DFT (PBEsol) predicts that orthorhombic Mg$_3$In$_2$Ga in Cmmm, #65 has a volume of 21 Å³ per atom.
DFT (r2SCAN) gives BaIr2Sn2 in P4/nmm a volume of 23 Å³ per atom.
MS0 gives tetragonal ordered In$_{0.1}$Ga$_{0.1}$Al$_{0.8}$N in P4/m, #83 a volume of 9 Å³ per atom.
MACE-MPA-0 (machine-learned potential) gives Mn3Fe in P63/mmc a volume of 11 Å³ per atom.
Stillinger-Weber (force field) gives orthorhombic ordered CdS$_{0.25}$Se$_{0.5}$Te$_{0.25}$ in Amm2, #38 a volume of 28 Å³ per atom.
DFT (r2SCAN) gives tetragonal ScTe$_4$ in P4/mcc, #124 a volume of 32 Å³ per atom.
SevenNet-0 (machine-learned potential) gives V12As3P in Fm-3 a volume of 13 Å³ per atom.
DFT (PBEsol) gives orthorhombic Y$_3$CuPd$_3$Ga$_4$ in Imm2, #44 a volume of 18 Å³ per atom.